compound & space group & case & functional & result \\
\hline
ordered In₀.₇₅Ga₀.₂₅P₀.₂₅Sb₀.₇₅ & P1 & Sn(P) center, on 1 of 4 sublattice sites & r²SCAN & ΔE_sub 1.10 eV \\
CsRb4CuSb2 & R-3m & - & optB88-vdW & heat of formation -0.51 eV per atom \\
francium chromium selenide FrCrSe₂ & R3̄m & (112̄0) face, 7.7 Å thin film & GGA-PBEsol & EA 2.83 eV \\
scandium indium zinc selenide ScInZnSe₃ & P2₁/m & (010) face, 7.8 Å thin film & GGA-PBEsol & specific surface energy 0.46 J/m² \\
Pd-Au-Al compound Pd₂Au₂Al & I4/mmm & (101) face, 8.6 Å thin film & HISS & work function 4.49 eV \\
ReMo₃S₆Se₂ & Pmm2 & Va(S)× center (next to 2 Mo and 1 Re), 24-atom simulation cell & rev-vdW-DF2 & DOS near E_F (about ±0.4 eV) 0.208 states/eV per atom \\
Fe-Co-Pt-Ni compound Fe₆CoPtNi₄ & Cm & Pt(Ni)× center (site 1 of 4), 36-atom simulation cell & r²SCAN & average outward displacement of the defect's nearest neighbors 0.055 Å; greatest distance moved by any host atom 0.085 Å \\
calcium palladium antimonide Ca₂Pd₃Sb & P6₃/mmc & Sn(Sb) center, on 1 of 6 sublattice sites & r²SCAN & DOS near E_F (about ±0.4 eV) 0.470 states/eV per atom \\